DFT results

compound, symmetry, system, theory, remark, formation energy [eV]
Pb₂S₂SnTe, P-3m1, "neutral Sn on the Pb site, 24-atom cell, from the pure elements", HSE06 hybrid DFT, -, 0.25
Zr4AlC2Sb, P-6m2, "neutral Zr-on-Sb antisite, 32-atom cell, from the pure elements", PET-OMat-S (machine-learned potential), -, 1.28
Ba2ZrTiO6, Fm-3m, "neutral Cu interstitial, 30-atom cell, from the pure elements", DFT (PBEsol), doubtful: it includes the strain energy of another functional's geometry, 4.75
MoRu₅Ta₂W₂, P2/m, "neutral Ru vacancy defect (next to 2 Mo, 5 Ru, 2 Ta and 4 W), 30-atom cell, from the pure elements", r2SCAN meta-GGA, -, 2.48
ScIn4AlN6, C2, "neutral Al-on-In antisite (site 4 of 4), 36-atom cell, from the pure elements", SevenNet-0+D3(BJ) (machine-learned potential), -, -2.61
AsNpS, P4/nmm, "neutral As interstitial, 24-atom cell, from the pure elements", DFT-LDA, doubtful: it includes the strain energy of another functional's geometry, 3.70
Cd₄GeO₈Si, P2/m, "neutral O vacancy defect (next to 1 Si), 28-atom cell, from the pure elements", HSE06 hybrid DFT, doubtful: it includes the strain energy of another functional's geometry, 4.08
In2NAs, P1, "neutral In vacancy (site 6 of 6), 24-atom cell, from the pure elements", PET-OMat-S+D3(BJ) (machine-learned potential), -, 4.12